Calculated properties

We ran DFT (r2SCAN) on a C dopant on an O site adjacent to a C dopant on an O site in monoclinic HfO<sub>2</sub> (lowest-energy configuration for each charge state) (remark: not checked against measurements) and found that its P<sub>min</sub> (q = +2, E<sub>F</sub> at VBM), lowest principal value of the elastic dipole tensor P<sub>ij</sub> (P > 0 for expansion) is 1.9 eV, its intermediate principal component of the defect elastic dipole in charge state +2, Fermi energy at the valence-band maximum, positive for a defect that expands the host is 2.3 eV and its maximum principal elastic dipole, charge +2, E<sub>F</sub> − E<sub>VBM</sub> = 0 (positive for expansion) is 9.7 eV. When interstitial F in 4H-SiC (P63mc) (in its lowest form at each charge) is calculated with hybrid DFT (HSE06) (remark: not checked against measurements), the P<sub>min</sub> (q = +1, E<sub>F</sub> at VBM), lowest principal value of the elastic dipole tensor P<sub>ij</sub> (P > 0 for expansion) is 7.0 eV, the intermediate principal component of the defect elastic dipole in charge state +1, Fermi energy at the valence-band maximum, positive for a defect that expands the host is 7.6 eV and the maximum principal elastic dipole, charge +1, E<sub>F</sub> − E<sub>VBM</sub> = 0 (positive for expansion) is 28.9 eV.